r2SCAN meta-GGA gives a Zn atom (bonded to 4 O; 2.28 Å from the defect) at an O vacancy holding two H (charge +2; as one H on metal and a hydroxyl; the missing O was bonded to 4 Zn; nearest metals Zn at 2.0 Å, Zn at 2.3 Å, Zn at 2.3 Å, Zn at 2.3 Å and Zn at 3.5 Å) in amorphous oxide with a metal composition of In:Ga:Zn = 1:1:4 (remark: such values missed their lab check; a learned potential made the glass) a quadrupole coupling C_Q of ⁶⁷Zn of 37.7 MHz and a field-gradient asymmetry η of 0.14.
HSE06 on r2SCAN geometries predicts that a Zn atom (bonded to 4 O; 3.38 Å from the defect) at interstitial H (charge -1; as a hydroxyl; nearest metals Zn at 2.2 Å, In at 2.6 Å, Ga at 2.6 Å, In at 2.7 Å and In at 2.8 Å) in amorphous InGaZnO4 generated with a cooling rate of 3 K/ps (remark: such values missed their lab check; a learned potential made the glass; metals trap two of the electrons, and in HSE06 such forms are almost never as stable as charge +1; includes a lasting rearrangement of the glass) has a quadrupole coupling C_Q of ⁶⁷Zn of -21.0 MHz.
LAK on r2SCAN geometries gives a Zn atom (bonded to 4 O at 1.95 to 2.08 Å) in amorphous oxide with a metal composition of In:Ga:Zn = 3:1:2 (defect-free, quenched sample 7) (remark: such values missed their lab check; a learned potential made the glass; the sign means little, as η is near 1) a quadrupole coupling C_Q of ⁶⁷Zn of -12.1 MHz.
r2SCAN meta-GGA predicts that a Zn atom (bonded to 4 O at 1.88 to 2.00 Å) in amorphous oxide with a metal composition of In:Ga:Zn = 2:1:1 (defect-free, quenched sample 4) (remark: such values missed their lab check; a learned potential made the glass) has a quadrupole coupling C_Q of ⁶⁷Zn of 16.1 MHz and a field-gradient asymmetry η of 0.76.
LAK on r2SCAN geometries gives a Zn atom (bonded to 4 O; to 5 O without the defect; 3.30 Å from the defect) at interstitial H (charge -1; as a hydroxyl; nearest metals Zn at 2.4 Å, Zn at 2.5 Å, Zn at 2.6 Å, Zn at 2.6 Å and Zn at 2.7 Å) in amorphous oxide of In and Zn in the atomic ratio 1:3 (remark: such values missed their lab check; a learned potential made the glass; it may ionize in a larger cell; metals trap two of the electrons, and in HSE06 such forms are almost never as stable as charge +1; the sign means little, as η is near 1) a quadrupole coupling C_Q of ⁶⁷Zn of 10.9 MHz.
r2SCAN meta-GGA predicts that a Zn atom (bonded to 3 O at 1.82 to 2.04 Å) in amorphous oxide with a metal composition of In:Ga:Zn = 1:1:2 (defect-free, quenched sample 4) (remark: such values missed their lab check; a learned potential made the glass) has a quadrupole coupling C_Q of ⁶⁷Zn of 47.6 MHz and a field-gradient asymmetry η of 0.84.
r2SCAN meta-GGA predicts that a Zn atom (bonded to 4 O; 2.48 Å from the defect) at an O vacancy holding two H (charge +2; as one H on metal and a hydroxyl; the missing O was bonded to 2 Ga and 1 Zn; nearest metals Ga at 1.7 Å, Zn at 1.9 Å, Ga at 2.5 Å, Ga at 3.1 Å and In at 3.5 Å) in amorphous oxide with a metal composition of In:Ga:Zn = 1:3:2 (remark: such values missed their lab check; a learned potential made the glass) has a quadrupole coupling C_Q of ⁶⁷Zn of -17.1 MHz and a field-gradient asymmetry η of 0.73.
LAK on r2SCAN geometries gives a Zn atom (bonded to 5 O at 1.95 to 2.31 Å) in amorphous oxide with a metal composition of In:Ga:Zn = 1:3:6 (defect-free, quenched sample 2) (remark: such values missed their lab check; a learned potential made the glass; the sign means little, as η is near 1) a quadrupole coupling C_Q of ⁶⁷Zn of -11.5 MHz.